| formula | system | theory | remark | result |
|---|---|---|---|---|
| MoS2/SnS2 heterobilayer | - | r2SCAN+rVV10 with HSE06 band edges | - | conduction band discontinuity ΔEc (positive if higher in MoS2) 0.761 eV |
| Fd-3m LuIr2(100) on a Pm-3m K3OI(100) substrate | - | r2SCAN+rVV10 | this method failed a lab check: work of separation | work per unit area to separate the interface into two free surfaces 2.33 J m-2 |
| In_Si at the SiO2/Si(001) interface, interface model with a dimer | 1.69 x 10^14 cm^-2 | r²SCAN | a nearly equal site gives another shift; energies inside the insulator are largely the cost of charging the slab; an idealized interface; this method failed its lab check | interstitial energy in the SiO2 interior with respect to the main interface site 1.02 eV |
| β-AlGaO3/β-In0.25Al0.75GaO3 interface on a (001) β-AlGaO3 substrate | - | a dielectric-dependent hybrid + spin-orbit coupling | - | conduction band discontinuity ΔEc (positive if higher in β-In0.25Al0.75GaO3) -0.576 eV; theoretical band gap of β-AlGaO3 6.349 eV; theoretical band gap of β-In0.25Al0.75GaO3 5.632 eV |
| Si0.75Ge0.21875Sn0.03125/Si interface on a (001) Si substrate | - | HSE06 + spin-orbit coupling | - | conduction band discontinuity ΔEc (positive if higher in Si) -0.059 eV; valence band discontinuity ΔEv (positive if higher in Si0.75Ge0.21875Sn0.03125) 0.360 eV; theoretical band gap of Si0.75Ge0.21875Sn0.03125 0.821 eV; theoretical band gap of Si 1.123 eV |
| BN0.14O1.29/1L MoSe2 interface | - | dielectric-dependent PBE0 | a learned potential made the glass; this method failed its lab check | theoretical dielectric film band gap (Eg) 9.323 eV |
| MoTe2/InSe heterobilayer | - | r2SCAN+rVV10 with HSE06 band edges | - | conduction band discontinuity ΔEc (positive if higher in MoTe2) 0.290 eV |
| P-3m1 Sb2Te(0001)/P43212 ZnP2(001) | - | r2SCAN+rVV10 with HSE06 band edges | this method failed a lab check: a barrier's change between two metals on one substrate | electron barrier height 1.12 eV; hole barrier height 1.01 eV |
| P4/mbm Mo3B2(100) on a R-3m YOF(01-12) substrate | - | r2SCAN+rVV10 | this method failed a lab check: work of separation | work per unit area to separate the interface into two free surfaces 1.30 J m-2 |
| Ni(111) on LaInO3(010) (orthorhombic perovskite structure) | - | r2SCAN+rVV10 | the interface didn't stay intact | interlayer distance at the interface 1.39 Å |
| VSb2 contact on 4H-SiC(000-1) | - | r²SCAN | - | specific interfacial energy 1.82 J m-2 |
| W(110) on Nb2C(01−11) (anti-CdI2 structure) | - | r2SCAN+rVV10 | - | reversible work per unit area to separate the interface into two free surfaces 4.87 J m-2; adhesion energy Wad (capped at twice the metal's surface energy) 4.87 J m-2; angle of contact 76 deg; interlayer distance at the interface 1.84 Å |
| Zr(0001) on BaO-ended BaSnO3(001) (cubic perovskite structure) | - | r2SCAN+rVV10 | - | interlayer distance at the interface 2.38 Å |
| Ga0.6Nb0.4O1.9/4H-SiC interface | - | r2SCAN with hybrid band edges | a learned potential made the glass | hole barrier height 2.543 eV |
| P21/m HfTe3(001)/F-43m CdTe(110) | - | r2SCAN+rVV10 with HSE06 band edges | this method failed a lab check: a barrier's change between two metals on one substrate | electron barrier height 0.81 eV; hole barrier height 0.49 eV |
| ZnTe0.3125Se0.6875/Ge interface on a (110) GaAs substrate | - | HSE06 + spin-orbit coupling | this method failed a lab check: barrier for electrons | conduction band discontinuity ΔEc (positive if higher in Ge) -0.238 eV |